Calculations on the (001) surface of galena (PbS) (Fm-3m) (5.9 Å film) with vdW-DF-C09 yield an electron affinity of 2.9 eV. When PbS (Fm-3m) is measured, the electron affinity is 4.6 eV (300 K).
Calculations on the (10-11) surface of hexagonal La2O2S (P-3m1) (12.4 Å film) with DFT (r2SCAN) yield an electron affinity of 1.7 eV.
Calculations on the (11-20) face of PbCdSTe (R3m) (8.5 Å thick film) with RPBE yield an electron affinity of 3.4 eV.
Calculations on the (10-10) face of 2H-Si0.5Ge0.5 (H-capped slab of thickness 10.2 Å) with DFT (PBE) yield an electron affinity of 3.6 eV.
With hybrid DFT (HSE06), we obtain for the (100) surface of LaTeF (P4/nmm) (4.3 Å film) an electron affinity of 3.0 eV.
With HSEsol, we obtain for the (110) face of ZnTe (13.1 Å thick film) an electron affinity of 3.5 eV. Experiment gives ZnTe (cubic, F-43m) an electron affinity of 3.53 eV (298 K).
Calculations on the (11-20) face of LiAlS2 (R3m) (9.5 Å thick film) with PBE+D4 yield an electron affinity of 3.8 eV.
With PBE+D3(BJ), we obtain for a 2D sheet of ordered SnS1.5Se0.5 (Pmc2_1) (layer number N = 1) (remark: doubtful) an electron affinity of 5.1 eV.
With HSE06@PBE, we obtain for the (100) face of Ga3P2As (I-4m2) (5.8 Å thick film) an electron affinity of 4.7 eV.
Calculations on the (001) face of Ge (H-capped slab of thickness 17.3 Å) with RPBE yield an electron affinity of 4.0 eV.
Calculations on the (100) face of Mg2SnO4 (Pbam) (13.0 Å thick film) with hybrid DFT (HSE06) yield an electron affinity of 4.4 eV.
With HSE06@PBE, we obtain for the (010) surface of SiGe2N4 (P21/m) (7.6 Å film) an electron affinity of 4.5 eV.
Calculations on the (11-20) face of ordered AlP0.5As0.5 (R3m) (7.9 Å thick film) with PBE+D3 yield an electron affinity of 4.3 eV.
With WC, we obtain for the (100) face of ordered In0.8Ga0.2Bi (I-4m2) (9.6 Å thick film) an electron affinity of 3.9 eV.
With DFT (PBEsol), we obtain for the (11-20) face of CdHgSeTe (R3m) (4.5 Å thick film) an electron affinity of 3.9 eV.
With DFT (PBE), we obtain for the (110) surface of Ga2PSb (Pmn21) (10.7 Å film) an electron affinity of 3.9 eV.
With PBE0@PBE, we obtain for a 2D sheet of ordered Sn0.5Ge0.5Se (Pmc2_1) (layer number N = 1) (remark: doubtful) an electron affinity of 2.8 eV.
With DFT (PBEsol), we obtain for the (010) face of Ga4AlAs4Sb (Cm) (4.1 Å thick film) an electron affinity of 3.7 eV.
With DFT (PBE), we obtain for the (100) face of cristobalite-type AlPO4 (I-4) (10.2 Å thick film) an electron affinity of 4.5 eV.
Calculations on the (110) face of β-Ga2O3 (C2/m) (12.0 Å thick film) with PBE+D3(BJ) yield an electron affinity of 5.0 eV. When Ga2O3 (C2/m) is measured, the electron affinity is 4 eV (approximate).
Calculations on a (110) thin film of AlSb (thickness ~9 Å, As replacing the outermost Sb atoms) with PBEsol+D3 yield an electron affinity of 4.3 eV.
Calculations on the (11-20) face of AlN (6.3 Å thick film) with HSE03 yield an electron affinity of 2.8 eV. As measured, AlN (P63mc) has an electron affinity of 1.9 eV.
Calculations on the (010) surface of Pb3Se2Te (P21/m) (8.8 Å film) with hybrid DFT (HSE06) yield an electron affinity of 3.6 eV.
Calculations on the (110) face of C (Fd-3m) (H-capped slab of thickness 20.1 Å) with DFT (PBEsol) yield an electron affinity of 0.9 eV.
With DFT (PBEsol), we obtain for the (10-10) surface of 2H-LiNbS2 (P63/mmc) (5.8 Å film) an electron affinity of 4.5 eV.
With DFT (LDA), we obtain for the (110) face of 3C-SiC (H-capped slab of thickness 6.2 Å) an electron affinity of 3.0 eV.
Calculations on the (0001) face of α-Al2O3 (8.7 Å thick film) with DFT (PBEsol) yield an electron affinity of 1.8 eV. Experiment gives Al2O3 (phase not stated) an electron affinity of 1 eV.
Calculations on the (11-20) face of ordered Ga0.5Al0.5Sb (R3m) (8.8 Å thick film) with DFT (PBE) yield an electron affinity of 4.0 eV.
With PW91, we obtain for the (11-20) face of ZnHgSSe (R3m) (4.1 Å thick film) an electron affinity of 3.8 eV.
Calculations on a 2D sheet of Sb2SSeTe with DFT (PBE) (remark: doubtful) yield an electron affinity of 4.8 eV.
With DFT (PBEsol), we obtain for the (11-20) face of ordered Sc0.75In0.25N (R-3m) (8.0 Å thick film) an electron affinity of 3.3 eV.
Calculations on the (11-20) face of ordered Cd0.5Hg0.5S (P3m1) (8.3 Å thick film) with r2SCAN+rVV10 yield an electron affinity of 4.5 eV.